Within PBE, the (001) surface of Fe [Fm-3m] (3.4 Å film) (remark: doubtful) is found to have a mean density of states in a window of roughly ±0.2 eV centred on EF of 2.553 states/eV per atom.
The (100) surface of Mo3N2W [Imm2] (slab thickness = 4.2 Å) was studied in RPBE (remark: doubtful), where its mean density of states in a window of roughly ±0.2 eV centred on EF equals 0.915 states/eV per atom.
A nanosheet of copper(II) selenide [P4/nmm] (2-layer) was studied in rev-vdW-DF2, where its mean density of states in a window of roughly ±0.2 eV centred on EF equals 0.745 states/eV per atom.
The (001) surface of NiSbSe [P213] (slab thickness = 9.0 Å) was studied in r2SCAN, where its mean density of states in a window of roughly ±0.2 eV centred on EF equals 0.433 states/eV per atom.
Within PBEsol, the (010) surface of CoFe3NiPd [Amm2] (slab thickness = 7.3 Å) is found to have a mean density of states in a window of roughly ±0.2 eV centred on EF of 1.035 states/eV per atom, a spin polarization near EF of -69.72 % and a largest atomic spin magnetic moment of 2.936 Bohr magnetons.
The (10-11) surface of Ag [R-3m] (7.4 Å film) was studied in LDA, where its mean density of states in a window of roughly ±0.2 eV centred on EF equals 0.284 states/eV per atom.
The (11-20) surface of CN3Nb2Ta2 [P3m1] (slab thickness = 7.5 Å) was studied in PBE, where its mean density of states in a window of roughly ±0.2 eV centred on EF equals 0.564 states/eV per atom.
The (10-10) surface of nickel monoaluminide [R-3m] (slab thickness = 5.5 Å) was studied in PBEsol, where its mean density of states in a window of roughly ±0.2 eV centred on EF equals 0.733 states/eV per atom.
Within PBE, a (111) thin film of indium (ca. 8 Å thick, outermost indium exchanged for titanium) (remark: doubtful) is found to have a mean density of states in a window of roughly ±0.2 eV centred on EF of 1.240 states/eV per atom.
Within PBE, the (110) surface of SbSe4V [Imma] (slab thickness = 10.3 Å) (remark: doubtful) is found to have a mean density of states in a window of roughly ±0.2 eV centred on EF of 0.326 states/eV per atom.
A (0001) thin film of Al3In (ca. 8 Å thick, outermost indium exchanged for yttrium) was studied in PBE (remark: doubtful), where its mean density of states in a window of roughly ±0.2 eV centred on EF equals 0.710 states/eV per atom.
Br2ClNi2P [Pmm2] was studied in LDA, where its mean density of states in a window of roughly ±0.2 eV centred on EF equals 0.416 states/eV per atom, its spin polarization near EF equals -7.70 % and its largest atomic spin magnetic moment equals 0.728 Bohr magnetons.
Within PBEsol, B2Fe3Ni [Fmm2] is found to have a mean density of states in a window of roughly ±0.2 eV centred on EF of 0.747 states/eV per atom, a spin polarization near EF of -17.59 % and a largest atomic spin magnetic moment of 1.974 Bohr magnetons.
A (100) thin film of Ge2Si4W3 (~12 Å slab cut parallel to {112} of the tetragonal parent structure, with Pt occupying the outermost Si sites) was studied in LDA, where its mean density of states in a window of roughly ±0.2 eV centred on EF equals 0.558 states/eV per atom.
Pt2Mo-type MoNi2 [Immm] was studied in PBE, where its mean density of states in a window of roughly ±0.2 eV centred on EF equals 0.709 states/eV per atom and its average Fermi velocity equals 3.877 10⁵ m/s.
The (100) surface of CCrS [Pmn21] (slab thickness = 7.2 Å) was studied in PBEsol (remark: doubtful), where its mean density of states in a window of roughly ±0.2 eV centred on EF equals 0.466 states/eV per atom.